| crystal | system | theory | remark | result |
|---|---|---|---|---|
| clean Ru(0001) | reaction C7H18NSi* + H2 → SiMe3(NEt2) + H* at a full inhibitor layer of (diethylamino)trimethylsilane (bound by SiMe3(NEt2) → SiC7H18N* + ½ H2; 1.9 per nm²), 1.57 nm² cell | RPBE//r²SCAN+rVV10 | r2SCAN+rVV10 missed its lab check on layers' densities and losses; includes a rearrangement of the surface; the adsorbed molecule has a nearly broken bond; the saddle covers only part of the step | surface reaction barrier starting from the adsorbed state 0.03 eV |
| hydrogen-terminated silicon (110) surface with one H atom on each topmost Si | reaction MoCl5 → MoCl5* (in which the surface's Si-Si bond parts), 1.25 nm² cell | optB88-vdW//r²SCAN+rVV10 | r2SCAN+rVV10 missed its lab check on barriers | surface reaction barrier starting from the adsorbed state 0.68 eV; E$_{TS}$ relative to the separated reactants 0.04 eV |
| α-cristobalite SiO$_2$(101) with a surface Si-H density of 4.9 nm⁻² | reaction HfCp(NMe2)3 → Hf(C5H5)(NMe2)2* + NMe2* (opening one of the surface's Si-O bonds; HfCp(NMe2)3 = (cyclopentadienyl)tris(dimethylamido)hafnium), 1.63 nm² cell | HSE06-D3(BJ)//r²SCAN+rVV10 | r2SCAN+rVV10 missed its lab check on barriers; a lower path may exist | surface reaction barrier starting from the adsorbed state 2.88 eV; E$_{TS}$ relative to the separated reactants 2.12 eV |
| bare TiN(100) | reaction RuO4 → RuO3* + O* at a full inhibitor layer of methanesulfonic acid (bound by MeSO3H → CH3SO3* + ½ H2; 5.6 per nm²), 1.78 nm² cell | rev-vdW-DF2//r²SCAN+rVV10 | not checked against measurements; from a constrained structure, not a true saddle; its electronic state is in doubt; the adsorbed precursor is ionized, so this holds only at about one per cell | surface reaction barrier starting from the adsorbed state 4.48 eV |
| surface-chlorinated (-111)-oriented monoclinic HfO$_2$ carrying 2.3 terminally bound and 6.9 bridge-bonded Cl per nm² | reaction Cl* + Hf(OtBu)4 → OtBu* + HfCl(OtBu)3 (Hf(OtBu)4 = tetrakis(tert-butoxo)hafnium), 1.31 nm² cell | optB88-vdW//r²SCAN+rVV10 | r2SCAN+rVV10 missed its lab check on barriers; a higher saddle may lie on the way; crowded by its periodic images; includes the strain of a crowded layer | surface reaction barrier starting from the adsorbed state 2.01 eV; E$_{TS}$ relative to the separated reactants 0.73 eV |
| Cp2MoH2-exposed amorphous TiO$_2$ (4.1 OH·nm⁻²) carrying O-MoH(C$_5$H$_5$)$_2$* from reaction with O-H*, with H$_2$ released | reaction MoH(C5H5)2* + H2 → MoH2(C5H5)2* + H* (with that H on an atom that held the fragment, and then MoC10H12 leaves to the gas), 1.46 nm² cell | rev-vdW-DF2//r²SCAN+rVV10 | not checked against measurements; an approximate top, which may be no true saddle; one patch of a glass that a learned potential made | surface reaction barrier starting from the adsorbed state 0.67 eV; E$_{TS}$ relative to the separated reactants 0.57 eV |
| clean W(110) | reaction C5H7N2* + H2 → IMe + H* at a full inhibitor layer of 1,3-dimethylimidazol-2-ylidene (bound by IMe → C5H7N2* + ½ H2; 3.4 per nm²), 1.48 nm² cell | rev-vdW-DF2//r²SCAN+rVV10 | r2SCAN+rVV10 missed its lab check on layers' densities and losses; the saddle may be that of another motion | surface reaction barrier starting from the adsorbed state 0.41 eV; E$_{TS}$ relative to the separated reactants 0.36 eV; largest barrier from any local minimum along the path 1.10 eV |
| Ge(100)-(2×1), with one H on each dimer atom | reaction Ge-H* + MoCl5 → Ge-MoCl4* + HCl, 1.28 nm² cell | optB88-vdW//r²SCAN+rVV10 | r2SCAN+rVV10 missed its lab check on barriers; an electron probably moves on adsorption | surface reaction barrier starting from the adsorbed state 0.57 eV |
| a-Al$_2$O$_3$ with 7.2 F/nm² | reaction Mo(PhEt)2 → Mo(PhEt)* + PhEt (Mo(PhEt)2 = bis(ethylbenzene)molybdenum), 2.22 nm² cell | rev-vdW-DF2//r²SCAN+rVV10 | r2SCAN+rVV10 missed its lab check on barriers; a higher saddle may lie on the way; a lower path may exist; one patch of a glass that a learned potential made; the saddle covers only part of the step; the slab has a lower form | surface reaction barrier starting from the adsorbed state 2.23 eV |
| amorphous Si3N4 with 4.3 NH2 and 4.3 NH per nm², carrying the product of Ru(PhEt)(Et-chd) → Ru(PhEt)* + Et-chd | reaction Ru(PhEt)* + H2 → Ru(PhEt)(H2) (which leaves the surface, with the co-reactant's H-H bond parted), 1.16 nm² cell | HSE06-D3(BJ)//r²SCAN+rVV10 | not checked against measurements; a higher saddle may lie on the way; a lower path may exist; a spin crossing wasn't calculated; includes a rearrangement of the surface; its edge-sharing tetrahedra may be unusually reactive; its electronic state is in doubt; one patch of a glass that a learned potential made; the precursor's own reaction is doubtful; the reference surface relaxed to a lower form; the slab has a lower form; the surface rearranged as it relaxed | surface reaction barrier starting from the adsorbed state 0.58 eV |
| Si$_{0.5}$Ge$_{0.5}$(100)-(2×1) slab with one H adsorbed on each atom of the surface dimers | reaction Si-H* + SiH3Cl → Si-Cl* + SiH4, 1.22 nm² cell | rev-vdW-DF2//r²SCAN+rVV10 | r2SCAN+rVV10 missed its lab check on barriers; one random arrangement of the alloy | surface reaction barrier starting from the adsorbed state 1.56 eV; E$_{TS}$ relative to the separated reactants 1.29 eV |
| bare cubic TaN(100), distorted | reaction C4H12NSi* → CH3* + C3H9NSi* at a full inhibitor layer of bis(dimethylamino)dimethylsilane (bound by SiMe2(NMe2)2 → SiC4H12N* + C2H6N*; 1.3 per nm²), 1.54 nm² cell | optB88-vdW//r²SCAN+rVV10 | r2SCAN+rVV10 missed its lab check on layers' densities and losses; a structure isn't fully relaxed; its electronic state is in doubt; the ideal slab's distortion is peculiar to this cell | activation energy barrier 1.55 eV |
| clean Cu(111) | reaction Ru(C6H6)(chd) → C12H13Ru* + H* (by C-H scission; Ru(C6H6)(chd) = (benzene)(1,3-cyclohexadiene)ruthenium), 0.88 nm² cell | optB88-vdW//r²SCAN+rVV10 | r2SCAN+rVV10 missed its lab check on barriers | surface reaction barrier starting from the adsorbed state 1.04 eV; E$_{TS}$ relative to the separated reactants 0.23 eV |
| amorphous Ta$_2$O$_5$ with 4.7 OH/nm² | reaction O-H* + MoCp2H2 → O-MoH(C5H5)2* + H2 (MoCp2H2 = bis(cyclopentadienyl)dihydridomolybdenum), 1.27 nm² cell | optB88-vdW//r²SCAN+rVV10 | r2SCAN+rVV10 missed its lab check on barriers; a lower path may exist; a structure isn't fully relaxed; one patch of a glass that a learned potential made; the slab has a lower form | surface reaction barrier starting from the adsorbed state 1.35 eV; E$_{TS}$ relative to the separated reactants -0.11 eV |
| amorphous MoO3 with 4.1 OH per nm² (a model of molybdenum's native oxide), carrying the product of O-H* + Ru(tmm)(CO)3 → O-Ru(CO)3(tmm·H)* | reaction Ru(CO)3(tmm·H)* + H2 → RuH(CO)3(tmm·H)* + H* (with that H on an atom that held the fragment), 1.46 nm² cell | r²SCAN+rVV10 | not checked against measurements; a lower path may exist; one patch of a glass that a learned potential made; the path was followed in a higher electronic state | surface reaction barrier starting from the adsorbed state 1.93 eV; E$_{TS}$ relative to the separated reactants 1.69 eV |
| clean TiC (100) facet | reaction HfCp(NMe2)3 → C11H22HfN3* + H* (by C-H scission; HfCp(NMe2)3 = (cyclopentadienyl)tris(dimethylamido)hafnium), 1.21 nm² cell | optB88-vdW//r²SCAN+rVV10 | r2SCAN+rVV10 missed its lab check on barriers | surface reaction barrier starting from the adsorbed state 1.15 eV; E$_{TS}$ relative to the separated reactants -0.45 eV |